Simulation summary

Crystal	Symmetry	Functional	Result
La$_{2}$PdGa$_{4}$Al$_{3}$	P$\bar{4}$m2	r2SCAN	spectral reflectance R(λ) at 450 nm 57 %; spectral reflectance R(λ) at 550 nm 63 %; spectral reflectance R(λ) at 633 nm 66 %; spectral reflectance R(λ) at 650 nm 66 %
ZrBeHg	Cmcm	r2SCAN	average Bader volume of Zr 15.8 Å^3; average Bader volume of Be 7.3 Å^3; average Bader volume of Hg 25.1 Å^3
Co4Ni7Pt	P-1	r2SCAN	(ρλ)_max (worst transport axis) 10.1 ×10⁻¹⁶ Ω m²; spin polarization P of the electric current 59 %
LiNi$_{2}$O$_{4}$	Imma	r²SCAN+U	electron effective mass m$_{e}$* along the a direction 1.6 m_e; m$_{e}$* along b 2.6 m_e; electron effective mass along the c axis 6.6 m_e
Tl$_{2}$ReBr$_{4}$Cl$_{2}$	C2/m	r²SCAN+rVV10	Re spin moment magnitude (with SOC) 1.74 μ_B
K2Mn3S4	P2/c	r2SCAN	elastic constant C$_{11}$ 49.6 GPa; elastic constant C$_{12}$ 13.1 GPa; elastic constant C$_{13}$ 20.2 GPa; elastic constant C$_{22}$ 55.5 GPa; elastic constant C$_{23}$ 21.7 GPa; elastic constant C$_{33}$ 51.0 GPa
La3Cu4Ga4	Immm	r2SCAN	absorptive part of the interband relative permittivity at 0.5 eV 81; absorptive part of the interband relative permittivity at 0.75 eV 55; absorptive part of the interband relative permittivity at 1 eV 39; absorptive part of the interband relative permittivity at 1.25 eV 25; absorptive part of the interband relative permittivity at 1.5 eV 18; absorptive part of the interband relative permittivity at 2 eV 11
Cu2(OH)3Cl	Pnma	r²SCAN+U	Curie–Weiss temperature -69 K
Rb$_{2}$Sn$_{2}$SbP	P3m1	r²SCAN+rVV10 shifted to the HSE06 gap	ordinary-ray index of refraction at a wavelength of 589 nm 4.27; refractive index along the c axis at 589 nm 2.96
C9H12ClN3O4	P-1	r²SCAN + spin-orbit coupling	r2SCAN E$_{g}$ w/ SOC 2.44 eV
Au8Zn	Immm	r2SCAN	mean imaginary part of the interband dielectric function from 800 to 2500 nm 16
KGd$_{2}$AgSe$_{4}$	Cmcm	r²SCAN+rVV10	maximum integrated spin magnetization within an atomic sphere 6.99 μ_B; total energy of the lowest non-AM ordering minus that of the lowest AM ordering -3.3 meV per magnetic atom
ZnInGaTe$_{2}$S$_{2}$	P1	r²SCAN+rVV10	K/G 1.87; longitudinal elastic wave velocity (v$_{l}$) 3.68 km/s; transverse elastic wave velocity v$_{t}$ 2.06 km/s; mean sound velocity v$_{m}$ 2.29 km/s; Debye temperature (Θ$_{D}$) 227 K; minimum phonon thermal conductivity 0.48 W m⁻¹ K⁻¹
Co2In9	P21/c	r2SCAN	(ρλ)_max (worst transport axis) 40.6 ×10⁻¹⁶ Ω m²
YNiIn	P$\bar{6}$2m	r2SCAN	Drude plasma frequency 3.71 eV; RMS Fermi velocity 3.38 ×10⁵ m/s; resistivity–mean free path product (ρλ) 14.3 ×10⁻¹⁶ Ω m²; min. plasma freq. 3.10 eV; maximum plasma frequency 4.70 eV; ρλ along the most favorable axis 9.10 ×10⁻¹⁶ Ω m²
Rb$_{2}$CuHgBr$_{5}$	Cmc2$_{1}$	r²SCAN+rVV10	4p orbital population per Rb atom (occupied states) 6.0; normalized first moment of the occupied Rb 4p projected density of states about the VBM -10.76 eV; 3d orbital population per Cu atom (occupied states) 9.9; normalized first moment of the occupied Cu 3d projected density of states about the VBM -0.72 eV; 5d orbital population per Hg atom (occupied states) 10; normalized first moment of the occupied Hg 5d projected density of states about the VBM -7.07 eV
Tl$_{2}$In$_{3}$Br$_{5}$	C2/m	r²SCAN+rVV10	ΔE$_{f}$ -0.77 eV atom⁻¹
Tl$_{4}$Br$_{3}$F$_{2}$	C2/m	r²SCAN+rVV10	absorptive part of the interband relative permittivity at 3 eV 0.19; absorptive part of the interband relative permittivity at 5 eV 4.6
Rh$_{4}$ZnIn$_{3}$	P4/mmm	r2SCAN	absorptive part of the interband relative permittivity at 0.5 eV 25; absorptive part of the interband relative permittivity at 0.75 eV 22; absorptive part of the interband relative permittivity at 1 eV 24; absorptive part of the interband relative permittivity at 1.25 eV 22; absorptive part of the interband relative permittivity at 1.5 eV 22; absorptive part of the interband relative permittivity at 2 eV 19
LaAuZn$_{3}$	Cmcm	r2SCAN	absorptive part of the interband relative permittivity at 3 eV 6.7; absorptive part of the interband relative permittivity at 5 eV 7.5
BaGeS$_{3}$	P2$_{1}$/c	r²SCAN+rVV10	ΔE$_{f}$ -1.31 eV atom⁻¹
CaAu$_{12}$In$_{6}$	R$\bar{3}$	r2SCAN	EFG tensor eigenvalue V$_{zz}$ for Ca 3.60 ×10²¹ V/m²; η$_{Q}$(Ca) 0.00; magnitude of e²qQ/h at the Ca site 3.55 MHz; max. NQR freq. (Ca) 0.760 MHz; EFG tensor eigenvalue V$_{zz}$ for In -13.0 ×10²¹ V/m²; η$_{Q}$(In) 0.93
Ni$_{9}$Ga$_{2}$Sb	P4/mmm	r2SCAN	3d orbital population per Ni atom (occupied states) 8.9; Ni 3d-band center vs. E$_{F}$ (occupied states) -1.98 eV; 4s orbital population per Ga atom (occupied states) 1.3; Ga 4s-band center vs. E$_{F}$ (occupied states) -7.40 eV; 4p orbital population per Ga atom (occupied states) 2.5; Ga 4p-band center vs. E$_{F}$ (occupied states) -4.34 eV
Ca$_{3}$Ga$_{9}$Ge$_{2}$	Immm	r2SCAN	L* value 84; colour parameter a* 2; color parameter b* 1; CIELAB chroma C* 2